When the initial uptake of tricarbonyl(cycloheptatriene)molybdenum with no inhibitor on bare W(110) versus amorphous Si3N4 with 4.3 NH2 and 4.3 NH per nm² (precursor at 10 Pa) is calculated with transition-state theory on r²SCAN+rVV10 (no better than guessing on published processes) (remark: this method missed its lab check on sticking probabilities; first steps on ideal surfaces, not a film's selectivity; one patch of a glass that a learned potential made; the slab has a lower form; this approach missed its lab check on selectivity; uptake on W(110) may be too high), the log10 uptake rate on W(110) minus log10 uptake rate on Si3N4 at 150 °C is 13.5, the log10 uptake rate on W(110) minus log10 uptake rate on Si3N4 at 250 °C is 12.0 and the log10 uptake rate on W(110) minus log10 uptake rate on Si3N4 at 350 °C is 11.0.